Computed values

Ni5Pd7 in C2/m
functional: DFT (r2SCAN)
average QTAIM atomic volume of Ni: 11.1 Å³
average QTAIM atomic volume of Pd: 15.1 Å³